DFT results

Experiment gives unstrained Nb2O5 (phase not stated) a density of 4.47 g/cm³ (given as specific gravity). With HSE06, we obtain for R-Nb2O5 (C2/m) (+0.75% biaxial strain in the (100) plane) an a-axis length of 12.74 Å, a lattice parameter b of 3.846 Å, a unit-cell edge length c of 4.008 Å, a calculated density of 4.494 g/cm³, a mean distance to the closest neighbouring atom of 1.842 Å and a shortest O–X distance (X in the first shell) of 1.751 Å.
Calculations on BiGaWO6 (P312) with DD-r2SCANH yield a calculated electronic band gap of 3.00 eV.
Calculations on Ta3W2Mo (Cmmm) ((100)-plane biaxial strain: +0.5%) with PBEsol yield a volume of 16.5 Å^3/atom.
Calculations on ZrNbSi2Bi2 (P4mm) with MS-PBEl yield a calculated electronic band gap of 0.00 eV.
With MACE-MPA-0 (machine-learned potential), we obtain for CuGaTi2O6 (R3) (remark: without LO-TO splitting) a highest optical phonon frequency at Γ of 647 1/cm.
With TM, we obtain for ZrMoSi (I4/mmm) a volume of 17.0 Å^3/atom.
Calculations on ordered Sn0.5Ge2.5Pb (Pmm2) (-2.25% [001] uniaxial strain, lateral dimensions fixed) with MACE-MPA-0 (machine-learned potential) yield a ΔE vs. the undeformed cell of 2.661 meV atom⁻¹ and a σ_uniaxial (tensile > 0) of -1.339 GPa.
With BEEF-vdW, we obtain for GeSn8C (R3m) (under 0.5 GPa) an average DOS within approximately ±0.2 eV of the Fermi level of 0.220 states/eV per atom.